First-principles data

Crystal  Symmetry  System  Functional  Result
FeB-type titanium monosilicide  -  +1% biaxial strain in the (001) plane, other dimensions held  r2SCAN  lowest zone-centre optic mode frequency (negative when imaginary) 172.3 cm⁻¹
CaPb2SnTe4  No. 10  +2.4% uniaxial strain along [001]  PET-OMat-S (machine-learned potential)  strain-induced change in total energy 2.336 meV atom⁻¹; uniaxial stress (+ tensile, − compressive) 0.931 GPa